second intermediate in the aqueous cleavage of the Si-Sb bond of Si(OH)3-SbH2 (a cluster model of antimony-doped silicon) by water, 3 further explicit waters, in pure water, associative path; at this point: with the bond broken and a new group on the center by B3LYP-D4/C-PCM -> Si–Sb(leaving group) distance 4.246 angstrom